{"compound": "GeSi3", "space_group": "P3m1", "system": "under biaxial strain of +2.4% in the (0001) plane, other dimensions fixed", "method": "Tersoff (force field)", "strain-induced change in total energy [meV atom⁻¹]": 16.21, "mean in-plane stress (negative in compression) [GPa]": 4.982}
{"compound": "CdAl4O7", "space_group": "C2/c", "system": "-1.2% strain applied along the [100] axis", "method": "rSCAN", "strain-induced change in total energy [meV atom⁻¹]": 0.873, "uniaxial tensile stress (negative in compression) [GPa]": -1.680}
{"compound": "MnFeCo2Ni4", "space_group": "Pmm2", "system": "+0.5% uniaxial strain along [001]", "method": "PET-OMat-S (machine-learned potential)", "strain-induced change in total energy [meV atom⁻¹]": 0.111, "uniaxial tensile stress (negative in compression) [GPa]": 0.640}
{"compound": "Ge2Sb4SeTe7", "space_group": "Cm", "system": "-2.4% uniaxial strain along [010], other dimensions held", "method": "r²SCAN+rVV10", "strain-induced change in total energy [meV atom⁻¹]": 4.765, "uniaxial tensile stress (negative in compression) [GPa]": -2.135}
{"compound": "LaYAl2O6", "space_group": "R32", "system": "+2% biaxial strain in the (0001) plane, other dimensions held", "method": "PET-MAD-S 1.6 (machine-learned potential)", "strain-induced change in total energy [meV atom⁻¹]": 12.38, "mean in-plane stress (negative in compression) [GPa]": 9.068}
{"compound": "LiTl2InF6", "space_group": "Fm-3m", "system": "+1% strain applied along the [001] axis", "method": "GGA-PBE", "strain-induced change in total energy [meV atom⁻¹]": 0.032, "uniaxial tensile stress (negative in compression) [GPa]": 0.099}
{"compound": "ScIn3O6", "space_group": "P-3m1", "system": "-1.6% strain applied along the [11-20] axis", "method": "SevenNet-0+D3(BJ) (machine-learned potential)", "strain-induced change in total energy [meV atom⁻¹]": 1.260, "uniaxial tensile stress (negative in compression) [GPa]": -1.885}
{"compound": "GeSi2N4", "space_group": "Imma", "system": "+1.6% isotropic strain within the (001) plane", "method": "GGA-PBE", "strain-induced change in total energy [meV atom⁻¹]": 6.942, "mean in-plane stress (negative in compression) [GPa]": 7.472}
{"compound": "HfZrNbN3", "space_group": "Imm2", "system": "+2.25% biaxial strain in the (100) plane, other dimensions held", "method": "SevenNet-0 (machine-learned potential)", "strain-induced change in total energy [meV atom⁻¹]": 22.57, "mean in-plane stress (negative in compression) [GPa]": 13.03}
{"compound": "wurtzite InN", "space_group": "P63mc", "system": "-0.75% biaxial strain in the (0001) plane", "method": "GGA-PBE", "strain-induced change in total energy [meV atom⁻¹]": 1.299, "mean in-plane stress (negative in compression) [GPa]": -1.793}
{"compound": "cubic cesium lead fluoride", "space_group": "Pm-3m", "system": "-0.5% strain applied along the [111] axis", "method": "GGA-PBE", "strain-induced change in total energy [meV atom⁻¹]": 0.086, "uniaxial tensile stress (negative in compression) [GPa]": -0.156}
{"compound": "Au2CuInSn", "space_group": "P3m1", "system": "-4.5% isotropic strain within the (11-20) plane", "method": "CHGNet 0.3.0 (machine-learned potential)", "strain-induced change in total energy [meV atom⁻¹]": -11.16, "mean in-plane stress (negative in compression) [GPa]": -1.385}
{"compound": "Zr2GeSiO8", "space_group": "I-4", "system": "-1.6% strain applied along the [100] axis", "method": "PET-OMat-S (machine-learned potential)", "strain-induced change in total energy [meV atom⁻¹]": 2.330, "uniaxial tensile stress (negative in compression) [GPa]": -4.415}
{"compound": "CdZn5O6", "space_group": "P3m1", "system": "+1% isotropic strain within the (0001) plane", "method": "GGA-PBE", "strain-induced change in total energy [meV atom⁻¹]": 1.271, "mean in-plane stress (negative in compression) [GPa]": 1.766}
{"compound": "WMoN2", "space_group": "P-6m2", "system": "+2% biaxial strain in the (0001) plane", "method": "PET-MAD-S 1.6 (machine-learned potential)", "strain-induced change in total energy [meV atom⁻¹]": 12.28, "mean in-plane stress (negative in compression) [GPa]": 9.363}
{"compound": "In4Ga3PAs6", "space_group": "R3m", "system": "-1% strain applied along the [0001] axis", "method": "r²SCAN", "strain-induced change in total energy [meV atom⁻¹]": 0.989, "uniaxial tensile stress (negative in compression) [GPa]": -1.199}
{"compound": "CuGaBr4", "system": "sheet, +4% in-plane biaxial strain", "method": "optB88-vdW", "strain-induced change in total energy [meV atom⁻¹]": 17.88, "avg. in-plane σ2D (tension > 0) [N/m]": 1.551}
{"compound": "4H-ZnS", "space_group": "P63mc", "system": "-1.5% biaxial strain in the (0001) plane", "method": "PET-OMat-S (machine-learned potential)", "strain-induced change in total energy [meV atom⁻¹]": 4.283, "mean in-plane stress (negative in compression) [GPa]": -2.268}
{"compound": "Ag3Cu3Sn2", "space_group": "Pmm2", "system": "under biaxial strain of +2% in the (001) plane, other dimensions fixed", "method": "MACE-MPA-0 (machine-learned potential)", "strain-induced change in total energy [meV atom⁻¹]": 6.890, "mean in-plane stress (negative in compression) [GPa]": 3.034}
{"compound": "WMoO6", "system": "sheet, uniaxial Δa/a0 = +2.4% at fixed transverse dimensions, with a the shortest lattice vector", "method": "MACE-MPA-0 (machine-learned potential)", "strain-induced change in total energy [meV atom⁻¹]": 5.354, "in-plane uniaxial stress (+ tensile, − compressive) [N/m]": 3.934}
{"compound": "In3GaP4", "space_group": "P-4m2", "system": "+1.6% biaxial strain in the (001) plane, other dimensions held", "method": "GFN1-xTB (tight binding)", "strain-induced change in total energy [meV atom⁻¹]": 5.929, "mean in-plane stress (negative in compression) [GPa]": 2.268}
{"compound": "AlInGa2O6", "space_group": "P-3m1", "system": "-1% isotropic strain within the (0001) plane", "method": "GGA-PBEsol", "strain-induced change in total energy [meV atom⁻¹]": 2.833, "mean in-plane stress (negative in compression) [GPa]": -4.070}
{"compound": "MnSn2 (manganese distannide)", "space_group": "I4/mcm", "system": "-2.25% isotropic strain within the (100) plane", "method": "GGA-PBEsol", "remark": "doubtful", "strain-induced change in total energy [meV atom⁻¹]": 14.53}
{"compound": "GeCSi10", "space_group": "Cm", "system": "[010], [001] shear strain component = +3.38%", "method": "GGA-PBE", "strain-induced change in total energy [meV atom⁻¹]": 3.404, "shear stress τ [GPa]": 1.707}